GGA-PBEsol run on MoNi (space group P4/mmm), (110) surface, 5.5 Å film finished: surface energy σ = 2.99 J/m²
PET-OMat-S (machine-learned potential) run on ordered Ta₀.₅Nb₀.₅As₀.₅P₀.₅(100) surface (space group #44), 6.7 Å film finished: surface energy σ = 2.31 J/m²
GGA-PBE run on gallium phosphide(110) surface, 15.6 Å film finished: surface energy σ = 0.75 J/m² [observed: surface energy = 1.5 J/m² (single crystal, (110) face, indentation bend fracture)]
GGA-PBE run on ordered In₀.₅Al₀.₅P₀.₅As₀.₅(112̄0) surface (space group #160), 6.2 Å film finished: surface energy σ = 0.59 J/m²
MEAM (force field) run on L10 iron platinum(101) surface, 10.9 Å film finished: surface energy σ = 2.32 J/m²
LDA run on orthorhombic tridymite (SiO2) (space group C2221), (110) surface, 4.4 Å film (remark: doubtful: it includes the strain energy of another functional's geometry) finished: surface energy σ = 0.75 J/m² [observed: SiO2 (phase not stated): mean surface energy = 0.3 J/m²]
LDA run on α-gallium oxide(0001) surface, 6.7 Å film (remark: doubtful: it includes the strain energy of another functional's geometry) finished: surface energy σ = 1.48 J/m²
GGA-PBEsol run on chromium nitride(112̄0) surface (space group #187), 5.3 Å film (remark: doubtful) finished: surface energy σ = 2.96 J/m²
PET-OMAD-S (machine-learned potential) run on Sb₃In₂(101̄1) surface (space group #164), 10.7 Å film finished: surface energy σ = 0.40 J/m²
RPBE run on GeSiO4 (space group C2221), (110) surface, 5.1 Å film (remark: doubtful: it includes the strain energy of another functional's geometry) finished: surface energy σ = 0.48 J/m²
PBEsol+D3(BJ) run on InGa2Sb3 (space group I-4m2), (100) surface, 4.4 Å film (remark: doubtful: it includes the strain energy of another functional's geometry) finished: surface energy σ = 0.66 J/m²
LDA run on Ge2Sb2Te5 (space group Cm), (010) surface, 12.0 Å film (remark: doubtful: it includes the strain energy of another functional's geometry) finished: surface energy σ = 0.28 J/m²
GGA-PBEsol run on CaCd2P2 (space group P-3m1), (11-20) surface, 8.5 Å film finished: surface energy σ = 0.84 J/m²
GGA-PBE run on GaAlSb2 (space group R3m), (11-20) surface, 4.4 Å film finished: surface energy σ = 0.41 J/m²
GGA-PBE run on MoOS(110) surface (space group #216), 9.8 Å film finished: surface energy σ = 0.01 J/m²
GGA-PBE run on AlB3N4 (space group P3m1), (11-20) surface, 6.8 Å film finished: surface energy σ = 0.82 J/m²